Calculated properties

* FeV2 (space group I4/mmm), fixed V2Ru cell: r2SCAN (remark: doubtful) stiffness matrix element C12 58.18 GPa, stiffness matrix element C13 71.85 GPa, stiffness matrix element C33 245.6 GPa, stiffness matrix element C44 93.13 GPa, maximum spin magnetic moment on a single atom 2.276 Bohr magnetons, Poisson's ratio (Voigt–Reuss–Hill average) 0.220